amorphous SiO2 with 4.1 F per nm², reaction F* + HfCp(NMe2)3 → NMe2* + Hf(C5H5)F(NMe2)2 (HfCp(NMe2)3 = (cyclopentadienyl)tris(dimethylamido)hafnium), 1.45 nm² cell, gas at 10 Pa / transition-state theory on ωB97M-V//r2SCAN+rVV10 (remark: r2SCAN+rVV10 missed its lab check on sticking probabilities; a higher saddle may lie on the way; a lower path may exist; one patch of a glass that a learned potential made; the slab has a lower form) / log10 of the net turnover frequency in s⁻¹ at 150 °C, neglecting competing reactions: 4.1 / log10 of the net turnover frequency in s⁻¹ at 250 °C, neglecting competing reactions: 3.9 / log10 of the net turnover frequency in s⁻¹ at 350 °C, neglecting competing reactions: 2.9 / log10 of the net turnover frequency in s⁻¹ at 450 °C, neglecting competing reactions: 2.0